{"compound": "VO", "space_group": "I4/mmm, tetragonal", "system": "at 4 GPa", "method": "PBE+U", "magnetization M [μB/atom]": 0.0}
{"compound": "Al16Co7Zr6", "space_group": "Fm-3m, cubic", "method": "PBE", "magnetization M [μB/atom]": 0.1}
{"compound": "Ni2Ge", "space_group": "P63/mmc, hexagonal", "system": "on the lattice of Pd2Ge", "method": "PBE", "magnetization M [μB/atom]": 0.0}
{"compound": "PdFe3N", "space_group": "Pm-3m, cubic", "method": "r2SCAN", "magnetization M [μB/atom]": 1.8}
{"compound": "α-Co", "experiment": "saturation moment per atom 1.715 μB (extrapolated to 0 K)", "method": "r2SCAN", "magnetization M [μB/atom]": 1.8}
{"compound": "Hf2ZrV", "space_group": "Imm2", "method": "PBE", "magnetization M [μB/atom]": 0.4}
{"compound": "Ni3Pt3CoMn", "space_group": "P4mm, tetragonal", "method": "PW91", "magnetization M [μB/atom]": 1.0}
{"compound": "NbCrN2", "space_group": "R-3m, rhombohedral", "method": "LAK", "magnetization M [μB/atom]": 0.5}